Simulation summary

[rev-vdW-DF2] elementary step AlH(CH3)Cl* + * → Al(CH3)Cl* + H* on NiAl(100) with Al termination: stretched Al-H bond length in the TS geometry (bond breaking) = 2.99 angstrom, imaginary frequency of the transition state (magnitude, rigid slab) = 65 1/cm, net charge on the adsorbate at the saddle point (Bader partitioning) = -1.39 e, ZPE(TS) − ZPE(reactant state) = -0.05 eV